{"compound": "InGaAlAs3", "space_group": "P3m1", "method": "GGA-PBEsol", "elastic stiffness constant C44 [GPa]": 30.17}
{"compound": "Ti3ZrB8", "space_group": "P6/mmm", "method": "PET-OMat-S (machine-learned potential)", "elastic stiffness constant C44 [GPa]": 241.1, "highest Γ-point phonon frequency of the simulation cell [cm-1]": 888.9, "ν_VRH": 0.136, "polycrystalline longitudinal elastic wave velocity vl [km/s]": 10.60, "transverse wave speed cT in a polycrystalline solid [km/s]": 6.881, "elastic Debye temperature θD [K]": 1079}
{"compound": "Li4BaN2", "space_group": "I41/amd", "method": "PET-OMAD-S (machine-learned potential)", "elastic stiffness constant C44 [GPa]": 13.82, "ν_VRH": 0.305, "polycrystalline longitudinal elastic wave velocity vl [km/s]": 5.121, "transverse wave speed cT in a polycrystalline solid [km/s]": 2.712, "elastic Debye temperature θD [K]": 369.1}
{"compound": "V3CrTe6", "space_group": "R-3", "method": "PET-OMat-S (machine-learned potential)", "elastic stiffness constant C44 [GPa]": 26.89, "highest Γ-point phonon frequency of the simulation cell [cm-1]": 224.9, "ν_VRH": 0.331, "polycrystalline longitudinal elastic wave velocity vl [km/s]": 3.319, "transverse wave speed cT in a polycrystalline solid [km/s]": 1.667, "elastic Debye temperature θD [K]": 190.5}